HSE06 hybrid DFT run on Hf2CSb [P6_3/mmc] finished: N(E) within ~0.2 eV of E_F = 0.368 states/eV per atom
DFT (PBEsol) run on ZrPd2NiSi4 [Pm], (100)-plane biaxial strain: +0.75% finished: N(E) within ~0.2 eV of E_F = 0.372 states/eV per atom, strain energy E_s = 0.899 meV per atom, average in-plane stress (σ_xx + σ_yy)/2 (tensile > 0) = 1.361 GPa
DFT (PBEsol) run on BaZnCd6 [P4/mmm] finished: N(E) within ~0.2 eV of E_F = 0.473 states/eV per atom
LAK run on La2RhPt3Sn4 [P-4m2], 4 GPa finished: N(E) within ~0.2 eV of E_F = 0.542 states/eV per atom
DFT (PBEsol) run on CrAg3Te4 [P-43m], on the lattice of CrAg3Se4 finished: N(E) within ~0.2 eV of E_F = 0.398 states/eV per atom, degree of spin polarisation around E_F = 76.80 %, maximum site-projected spin moment = 1.853 μ_B
SCAN run on Zr2PtRu3Si4 [P-4m2] finished: N(E) within ~0.2 eV of E_F = 0.565 states/eV per atom
optB88-vdW run on Ti2InTe4 [P2/m] (remark: doubtful) finished: N(E) within ~0.2 eV of E_F = 0.724 states/eV per atom
r²SCAN+SOC run on UZn2Ge2 [I4/mmm] finished: N(E) within ~0.2 eV of E_F = 0.419 states/eV per atom, maximum site-projected spin moment = 2.218 μ_B, largest absolute orbital contribution to an atom's magnetic moment = 1.303 μ_B
r2SCAN meta-GGA run on La2RhIn4Ge2 [I4/mmm], at the lattice parameters of La2RhAl4Ge2 finished: N(E) within ~0.2 eV of E_F = 0.366 states/eV per atom
DFT (PBEsol) run on BePb2SnTe4 [P2/m] finished: N(E) within ~0.2 eV of E_F = 0.096 states/eV per atom
HSE06 hybrid DFT run on Ta4Mo2C3 [P3m1], at the lattice parameters of Ta4Cr2C3 finished: N(E) within ~0.2 eV of E_F = 0.246 states/eV per atom, shear modulus (VRH average) = 193.5 GPa, E_VRH = 496.3 GPa, C11 = 649.7 GPa, C12 = 222.6 GPa, C13 = 245.6 GPa
r2SCAN meta-GGA run on AlB2-type TaB2 [P6/mmm], -1.5% uniaxial strain along [0001] finished: N(E) within ~0.2 eV of E_F = 0.308 states/eV per atom, Fermi-surface average of v_F = 9.265 10⁵ m/s, strain energy E_s = 2.383 meV per atom, axial stress under uniaxial loading (tensile positive) = -5.547 GPa
PBEsol+D3(BJ) run on SbSe2 [P-3m1] finished: N(E) within ~0.2 eV of E_F = 0.574 states/eV per atom, Fermi-surface average of v_F = 4.527 10⁵ m/s
r2SCAN meta-GGA run on Pb3HgTe4 [P4/mmm] (remark: doubtful: the average over energy may be far from the value at the Fermi level itself, and can even change the other way) finished: N(E) within ~0.2 eV of E_F = 0.362 states/eV per atom
r²SCAN+rVV10 run on La2Pd4Pt2Si [C2/m] finished: N(E) within ~0.2 eV of E_F = 0.387 states/eV per atom
r2SCAN meta-GGA run on CaLa2IrO6 [R-3], at the lattice parameters of CaLa2CoO6 finished: N(E) within ~0.2 eV of E_F = 0.446 states/eV per atom, degree of spin polarisation around E_F = -99.52 %, maximum site-projected spin moment = 0.522 μ_B
HSE06 hybrid DFT run on MnFeNi4Ga2 [P4/mmm], uniaxial strain ε = +2% along [001] (remark: doubtful: it relaxed to a cell whose proportions differ from the given one's by over 8%) finished: N(E) within ~0.2 eV of E_F = 0.212 states/eV per atom, degree of spin polarisation around E_F = 11.61 %, maximum site-projected spin moment = 4.103 μ_B, strain energy E_s = 1.620 meV per atom, axial stress under uniaxial loading (tensile positive) = 1.886 GPa
r2SCAN meta-GGA run on Zr4Ag [C2/m] finished: N(E) within ~0.2 eV of E_F = 1.048 states/eV per atom
HSE06 hybrid DFT run on InTe2 [P-3m1], (10-10)-plane biaxial strain: +0.5% finished: N(E) within ~0.2 eV of E_F = 0.507 states/eV per atom, Fermi-surface average of v_F = 8.140 10⁵ m/s
OFR2 run on ordered Sn2.5Si0.5C2 [Cm], 8 GPa finished: N(E) within ~0.2 eV of E_F = 0.318 states/eV per atom
LAK run on Ta2Se3 [P2_1/m], (001)-plane biaxial strain: -1.5% finished: N(E) within ~0.2 eV of E_F = 0.377 states/eV per atom
LDA (VWN) run on Ag5Cu3 [P2/m] finished: N(E) within ~0.2 eV of E_F = 0.310 states/eV per atom
optB88-vdW run on TiHf2TaSi4 [Pmmm], uniaxial strain ε = -0.75% along [100] finished: N(E) within ~0.2 eV of E_F = 0.515 states/eV per atom
DFT (PBEsol) run on Ca2BiI [P4/mmm] finished: N(E) within ~0.2 eV of E_F = 0.120 states/eV per atom, shear modulus (VRH average) = 17.87 GPa, E_VRH = 45.24 GPa, C11 = 48.00 GPa, C12 = 31.29 GPa, C13 = 8.96 GPa
DFT-LDA run on Pt3Cu4 [R3m], 3 GPa finished: N(E) within ~0.2 eV of E_F = 0.497 states/eV per atom
DFT (PBEsol) run on V2FePt5 [Cmmm] (remark: doubtful) finished: N(E) within ~0.2 eV of E_F = 0.862 states/eV per atom, degree of spin polarisation around E_F = -47.89 %, maximum site-projected spin moment = 2.673 μ_B
DFT (PBEsol) run on Y2TaNbSn2 [P-4m2], under +1.5% shear between [110] and [001] finished: N(E) within ~0.2 eV of E_F = 1.042 states/eV per atom, strain energy E_s = 0.825 meV per atom, shear stress component = 0.763 GPa
DFT (PBEsol) run on Ga3AlNAs3 [P3m1] finished: N(E) within ~0.2 eV of E_F = 0.080 states/eV per atom
DFT (PBEsol) run on CaCrF6 [R-3m], at the lattice parameters of SrCrF6 finished: N(E) within ~0.2 eV of E_F = 0.849 states/eV per atom, degree of spin polarisation around E_F = 100 %, maximum site-projected spin moment = 1.615 μ_B
rVV10 run on TiTaSnS6 [Cm], at the lattice parameters of HfTaSnS6 finished: N(E) within ~0.2 eV of E_F = 0.323 states/eV per atom
DFT-LDA run on Ag3PtGa3Ge2 [P-62m] (remark: doubtful) finished: N(E) within ~0.2 eV of E_F = 0.344 states/eV per atom
vdW-DF3-opt2 run on MgLaNi2Ga2 [P-3m1] finished: N(E) within ~0.2 eV of E_F = 0.630 states/eV per atom